Computed values

r2SCAN gives a neutral S vacancy (site 1 of 3) in Ti2S3Se in P3m1 (24-atom cell) (remark: doubtful) a density of states within about 0.4 eV of the Fermi level of 0.423 states/eV per atom.
PBE gives C substituting for N (next to 6 Ti) in HfTi3N4 in P4/mmm (6.25% C) a density of states within about 0.4 eV of the Fermi level of 0.404 states/eV per atom.
r2SCAN+rVV10 predicts that vanadium tantalum niobium carbide (VTaNbC3) in P3m1, No. 156 has a density of states within about 0.4 eV of the Fermi level of 0.422 states/eV per atom.
SCAN gives elemental silver a density of states within about 0.4 eV of the Fermi level of 0.281 states/eV per atom.
PBEsol gives a neutral Sn-on-Te antisite (next to 3 Pb and 3 Sn) in PbCdSnTe3 in P3m1 (24-atom cell) a density of states within about 0.4 eV of the Fermi level of 0.331 states/eV per atom.
vdW-DF-C09 predicts that Zr4Mo4S15Br in P3m1, No. 156 (remark: doubtful) has a density of states within about 0.4 eV of the Fermi level of 0.260 states/eV per atom.
PBEsol gives the Gd-Y compound GdY in P-6m2, No. 187 a density of states within about 0.4 eV of the Fermi level of 1.926 states/eV per atom, a spin polarisation near the Fermi level of -20.76 % and a largest spin moment on one atom of 6.976 μB.
LAK gives zirconium vanadium hydride (ZrVH4) in R-3m, No. 166 a density of states within about 0.4 eV of the Fermi level of 0.313 states/eV per atom and a spin polarisation near the Fermi level of 21.60 %.
PBEsol predicts that Ni2As in P-62m has a density of states within about 0.4 eV of the Fermi level of 0.582 states/eV per atom.
RPBE predicts that the Mg-Co compound Mg2Co in P6222, No. 180 has a density of states within about 0.4 eV of the Fermi level of 0.588 states/eV per atom, a spin polarisation near the Fermi level of -25.74 % and a largest spin moment on one atom of 1.175 μB.
AM05 gives Bi substituting for S (next to 3 Nb) in HfNbS4 in P-3m1 (25% Bi) a density of states within about 0.4 eV of the Fermi level of 0.416 states/eV per atom.
vdW-DF-cx predicts that indium metal in Im-3m, No. 229 (remark: doubtful) has a density of states within about 0.4 eV of the Fermi level of 0.566 states/eV per atom.
PBEsol predicts that ordered Al0.5In0.5 in P4/mmm, No. 123 has a density of states within about 0.4 eV of the Fermi level of 0.437 states/eV per atom, a highest zone-centre vibration of the computed cell of 191.6 cm⁻¹, a Drude plasma energy (mean over directions) of 11.89 eV, a Drude plasma energy (in the basal plane) of 11.41 eV, a Drude plasma energy (along c) of 12.81 eV and a resistivity times mean free path, ρλ (mean over directions) of 5.751 10⁻¹⁶ Ω m².
PBE+D3(BJ) predicts that a neutral O interstitial in HfSeTe in P3m1 (27-atom cell) has a density of states within about 0.4 eV of the Fermi level of 0.184 states/eV per atom.
PBEsol gives a Ga_Sn center in ordered Sn0.125Ge0.875 in R3m, No. 160 (1-in-4 replacement) a density of states within about 0.4 eV of the Fermi level of 0.096 states/eV per atom.
r2SCAN predicts that violarite (FeNi2S4) has a density of states within about 0.4 eV of the Fermi level of 0.515 states/eV per atom.